Calculated properties

When Zn₂HgMg₃S₆ (No. 1) (Cm configuration, 40% heteroatomic pairs) is calculated with GGA-PBEsol, the volume is 22 Å³/atom.

We ran GGA-PBEsol on UAg₂F₈ (No. 139) and found that its volume is 16 Å³/atom.

When CdUCa₂O₆ (No. 225) is calculated with MACE-MPA-0 (machine-learned potential), the ΔEf is -2.6 eV per atom.

We ran GGA-PBEsol on AuPt₂Sr₆ (No. 162) and found that its unit-cell edge length a is 7.430 Å, its lattice parameter c is 7.044 Å, its volumetric mass density is 5.486 g/cc and its average nearest-neighbor distance is 2.988 Å.